Task: estimate the optB88-vdW//rev-vdW-DF2 result for the reaction SiHI* → SiI* + H* on Si-terminated ZrSi2(021) (axes c < a < b) (remark: not checked against measurements).
Answer: reaction energy for separately adsorbed reactants and products -0.54 eV

Q: What does ωB97M-V//r2SCAN+rVV10 give for the reaction Y-O-H* + Hf(NMe2)4 → Y-O-Hf(NMe2)3* + HNMe2 (next cycle's ligand exchange; following O-H* + YCp3 → O-Y(C5H5)2* + CpH and then O-Y(C5H5)2* + H2O → O-Y(C5H5)(OH)* + CpH and then O-Y(C5H5)(OH)* + H2O → O-Y(OH)2* + CpH; the grafted Y is bonded to three O and one OH of the surface) on α-cristobalite SiO2(101) with 4.9 single Si-OH groups per nm² (1.63 nm² cell) (remark: not checked against measurements; a surface group had already gained or lost an atom, unlike in the equation; other bonds change too; the reference surface relaxed to a lower form; the starting fragment isn't quite the equation's)?
A: The ΔE_rxn from the separated reactants to the separated products is -3.02 eV.

Q: What does optB88-vdW//rev-vdW-DF2 give for the reaction Cu(acac)* → Cu(CH3C(O)CHC(CH2)O)* + H* on Cu(111) (acac: acetylacetonate) (remark: this method puts whole depositions too far uphill)?
A: The reaction energy for separately adsorbed reactants and products is 0.66 eV.

Q: What does RPBE//rev-vdW-DF2 give for the reaction SiHF3* → SiHF2* + F* on Si-terminated C54-TiSi2(111) (remark: not checked against measurements; a pose with a barely broken bond is lower)?
A: The reaction energy for separately adsorbed reactants and products is 0.27 eV.

Q: What does rev-vdW-DF2 give for the reaction cyclo[CCH(O)CHCH2CHCH]* + O* → cyclo[CCH(O)CHCHCHCH]* + OH* on Ir(211) (remark: not checked against measurements)?
A: The reaction energy for separately adsorbed reactants and products is -0.10 eV.

Task: estimate the rev-vdW-DF2 result for the reaction MoF4* → MoF3* + F* on Mo(321) (remark: this method puts whole depositions too far uphill).
Answer: reaction energy for separately adsorbed reactants and products -0.69 eV

Q: What does rev-vdW-DF2 give for the reaction Ru(CH2CHCHCH2)(PhEt)* → Ru(CH2CHCHCH2)* + PhEt* on Ru(10-15) (PhEt: ethylbenzene) (remark: this method puts whole depositions too far uphill)?
A: The reaction energy for separately adsorbed reactants and products is -1.60 eV.

Q: What does RPBE//r2SCAN+rVV10 give for the etch step *WCl4 + *Cl → WCl5(g) (the W is an adatom, and takes Cl from the terrace) on W(110) with a terrace Cl coverage of 3.5 nm⁻² (1.13 nm² cell) (remark: not checked against measurements)?
A: The surface reaction energy before product desorption is 0.50 eV and the energy change to the adsorbed product in its lowest-energy binding mode found is 0.29 eV.

Q: What does r2SCAN+rVV10//rev-vdW-DF2 give for the dissociation of adsorbed CH2CHCHC into adsorbed CHCHCHC and adsorbed H on the Ru/Si-terminated (110) surface of CsCl-type RuSi (remark: not checked against measurements)?
A: The reaction energy for separately adsorbed reactants and products is 0.37 eV.

Task: estimate the r2SCAN+rVV10//rev-vdW-DF2 result for CH2CHCCH2* dissociation to CH2CCHCH* + H* at the (111) surface of rhodium (remark: not checked against measurements; the slab's lower magnetic state isn't used).
Answer: reaction energy for separately adsorbed reactants and products -0.22 eV

Q: What does optB88-vdW//rev-vdW-DF2 give for the elementary step AlH(CH3)2F* + TaF4* → Ta(CH3)F4* + AlH(CH3)F* on Al-terminated Al3Ta(110) (remark: this method puts whole depositions too far uphill)?
A: The reaction energy for separately adsorbed reactants and products is 0.07 eV.

Q: What does rev-vdW-DF2 give for the reaction Co(Cp)* → Co* + (Cp)* on Si-terminated CoSi2(111) precovered with 16.1 Si per nm² (1.12 nm² cell) (remark: this method puts whole depositions too far uphill)?
A: The reaction energy for separately adsorbed reactants and products is 1.09 eV.

Q: What does optB88-vdW//rev-vdW-DF2 give for the reaction CH3C(CH2)CH3* → CH3C(CH2)CH2* + H* on Al-terminated θ-CuAl2(001) (remark: not checked against measurements)?
A: The reaction energy for separately adsorbed reactants and products is 0.07 eV.

Q: What does rev-vdW-DF2//r2SCAN+rVV10 give for the reaction OH* + CF3C2H4SH → C3H4F3S* + H2O on amorphous Al2O3 with 7.2 OH per nm² (1.11 nm² cell) (remark: not checked against measurements; one patch of a glass that a learned potential made; the slab has a lower form)?
A: The reaction energy before product desorption, relative to the separated reactants is -0.79 eV, the ΔE_rxn (separated reactants → separated products) is 0.04 eV and the by-product desorption energy is 0.83 eV.

Q: What does r2SCAN+rVV10//rev-vdW-DF2 give for Ti(NH2)Br* → Ti(HBr)(NH)* on N/Ti-terminated TiN(100) (remark: this method puts whole depositions too far uphill)?
A: The reaction energy for separately adsorbed reactants and products is 3.22 eV.

Task: estimate the r2SCAN+rVV10//rev-vdW-DF2 result for cleavage of SiClCH3* into CH3* and SiCl* on δ-Ni2Si(100) terminated by Ni (axis convention b < a < c) (remark: not checked against measurements).
Answer: reaction energy for separately adsorbed reactants and products 0.60 eV

Q: What does rev-vdW-DF2 give for the reaction ScCp2Cl* + H* → ScCp2* + HCl* on Al/Sc-terminated Al3Sc(111) (remark: this method puts whole depositions too far uphill)?
A: The reaction energy for separately adsorbed reactants and products is 1.81 eV.

Task: estimate the rev-vdW-DF2 result for the elementary step SiHCl* + * → SiCl* + H* on Mo5Si3(110) with Si termination (remark: not checked against measurements).
Answer: reaction energy for separately adsorbed reactants and products -0.23 eV

Task: estimate the RPBE//rev-vdW-DF2 result for the loss of one Cl atom from adsorbed Al(C2H5)2Cl to the Al/Co-terminated CoAl(110) surface, leaving Al(C2H5)2* and Cl* (remark: this method puts whole depositions too far uphill).
Answer: reaction energy for separately adsorbed reactants and products -0.27 eV

Q: What does rev-vdW-DF2//r2SCAN+rVV10 give for the reaction O-H* + Ru(EtCp)2 → O-Ru(EtCp)* + EtCpH (Ru(EtCp)2 = bis(ethylcyclopentadienyl)ruthenium) at a full inhibitor layer of 3-hexyne (bound by hexyne + H* → C6H11*; 2.7 per nm²) on amorphous TiO2 with 4.1 OH per nm² (1.46 nm² cell) (remark: not checked against measurements; one patch of a glass that a learned potential made; the separated products may be too high)?
A: The ΔE_rxn (separated reactants → separated products) is 2.20 eV.

Q: What does r2SCAN+rVV10//rev-vdW-DF2 give for the reaction Mo(cyclo[CCHCHCHCH])(Cp)* → Mo(Cp)* + cyclo[CCHCHCHCH]* on Si-terminated tetragonal MoSi2(112) (remark: this method puts whole depositions too far uphill)?
A: The reaction energy for separately adsorbed reactants and products is -1.10 eV.

Task: estimate the optB88-vdW//rev-vdW-DF2 result for the dissociation of Al(CH3CH(CH2)CH3)2(Me-amd)* into Al(CH3CH(CH2)CH3)(Me-amd)* and CH3CH(CH2)CH3* on Al/Ni-terminated NiAl(110) (Me-amd: N,N'-dimethylacetamidinate) (remark: this method puts whole depositions too far uphill).
Answer: reaction energy for separately adsorbed reactants and products -0.09 eV

Q: What does ωB97M-V//r2SCAN+rVV10 with a CCSD(T) cluster correction give for the reaction H(g) + H* → H2(g) (abstraction by a radical) at a surface Si atom on H-covered Si0.75Ge0.25(001)-2×1, strained to the lattice of Si (−1.0%) (2.36 nm² cell) (remark: not checked against measurements; one random arrangement of the alloy)?
A: The ΔE_rxn from the separated reactants to the separated products is -1.04 eV, the reaction energy to the adsorbed product state, referenced to the separated reactants, before desorption is -1.06 eV and the product desorption energy is 0.03 eV.

Task: estimate the optB88-vdW//rev-vdW-DF2 result for the elementary step SiH2Br2* + * → SiHBr2* + H* on Mo3Si(110) with Si termination (remark: not checked against measurements).
Answer: reaction energy for separately adsorbed reactants and products 0.05 eV

Q: What does rev-vdW-DF2//r2SCAN+rVV10 give for the reaction GeH2* → Ge* + H2(g) (elimination from an adsorbed fragment; the group's H leaves with one of its own H atoms) bridging the two atoms of one dimer (Si and Si) on otherwise uncovered silicon (001) surface with 2×1 periodicity (2.36 nm² cell) (remark: not checked against measurements)?
A: The reaction energy with products at infinite separation is 0.62 eV.

Task: estimate the r2SCAN+rVV10 result for the reaction Ga (adatom) + In (top layer) → Ga (top layer) + In (adatom) (an adatom's exchange into the top layer) on clean InP (110) facet (1.47 nm² cell) (remark: not checked against measurements).
Answer: energy change of the reaction -0.47 eV and reaction energy to the product, at the best site found -0.57 eV

Q: What does ωB97M-V//r2SCAN+rVV10 give for the reaction Hf(NMe2)4 → HfC6H18N3* + C2H6N(H)* (in which the surface's O-H bond parts, with what it took from the surface in brackets; Hf(NMe2)4 = tetrakis(dimethylamido)hafnium) on OH-covered m-HfO2(-111) (terminal hydroxyls: 2.3 nm⁻², bridging hydroxyls: 2.3 nm⁻²) (1.31 nm² cell) (remark: not checked against measurements)?
A: The energy change from isolated reactants to adsorbed products, surface annealed is -5.19 eV.

Q: What does rev-vdW-DF2//r2SCAN+rVV10 give for the reaction Cl* + H* → HCl(g) (recombinative desorption) at neighbouring atoms of two dimers in one row (Ge-Cl and Ge-H) on otherwise H-passivated Ge(001) 2×1 strained −3.0% in plane (2.41 nm² cell) (remark: not checked against measurements)?
A: The reaction energy with products at infinite separation is 1.90 eV, the ΔE_rxn (adsorbed products, before desorption) is 1.60 eV and the product desorption energy is 0.29 eV.

Q: What does optB88-vdW//rev-vdW-DF2 give for Ni(111): C2H4* → 2 CH2* (remark: not checked against measurements)?
A: The reaction energy for separately adsorbed reactants and products is 0.50 eV.

Task: estimate the PBE0-D3(BJ) on r2SCAN+rVV10 geometries result for the reaction P=O + H2O → P(OH)-OH of one molecule with one P=O bond in borophosphosilicate glass with three B and two P to 14 Si (modelled as Si28B6P4O75) (lowest found in a search over such bonds) (remark: the same calculation in r2SCAN+rVV10 missed its lab check on reaction energies; the glass is a bond-switching model).
Answer: reaction energy relative to the gas-phase molecule and the pristine glass (negative = exothermic) -0.78 eV

Q: What does rev-vdW-DF2 give for the reaction AlH2(EtCp)* → AlH2* + (EtCp)* on Al/Ir-terminated IrAl(110) (remark: this method puts whole depositions too far uphill; a bond is so stretched that an adsorbate may be little more than its pieces; a pose with a barely broken bond is lower)?
A: The reaction energy for separately adsorbed reactants and products is -0.64 eV.

Task: estimate the rev-vdW-DF2 on r2SCAN+rVV10 geometries result for the reaction Si-CH3 + HF → Si-F + CH4 of one molecule with one Si-CH3 bond in carbon-doped oxide (SiCOH) with one CH3 for every three Si (amorphous Si30C10O55H30 model) (lowest found in a search over such bonds) (remark: the same calculation in r2SCAN+rVV10 missed its lab check on reaction energies; the glass is a bond-switching model).
Answer: reaction energy (relative to the gas-phase molecule and pristine glass, by-product in the gas phase, negative if exothermic) -1.50 eV